Simulation summary

* ordered Ge0.2Si0.8O2 in F222: DFT-HSE06 calculated largest gap near E_F 7.056 eV, calculated E_gap (HOMO-LUMO) 7.056 eV
* Ba1 Cr1 F8 Sr2 in P-1: HISS calculated largest gap near E_F 5.779 eV, calculated E_gap (HOMO-LUMO) 5.779 eV, largest local magnetic moment (spin contribution) 3.308 μB